DFT results

With HSE06-D3(BJ) on r2SCAN+rVV10 geometries, we obtain for a stack of two identically oriented SnSe$_2$ monolayers in the AbC BcA arrangement (stacking written from the bottom layer up, anion sites capitalized) (remark: not checked against measurements; sensitive to the layer spacing, which this method didn't relax) an E$_{rel}$ (reference: AbC AbC stacking) of 31.36 meV per unit cell.
Calculations on a parallel bilayer of HfS2 on ZrS2 with its upper layer shifted 5/6 of the cell's long diagonal from AbC CaB stacking (sites lettered from the bottom, anions in capitals, strained to a common lattice, AbC AbC is at 1/3) with r2SCAN+rVV10 (remark: not checked against measurements) yield an E$_{rel}$ (reference: AbC AbC stacking) of 50.26 meV per unit cell, an interlayer spacing d (between the facing atomic planes) of 3.368 Å and a potential step (top vacuum minus bottom vacuum) of 23.2 mV.
With optB86b-vdW, we obtain for a stack of two identically oriented HfSe$_2$ monolayers in the AbC BcA arrangement (stacking written from the bottom layer up, anion sites capitalized) (remark: not checked against measurements; sensitive to the choice of valence shells) an E$_{rel}$ (reference: AbC AbC stacking) of 31.56 meV per unit cell and an interlayer spacing d (between the facing atomic planes) of 3.198 Å.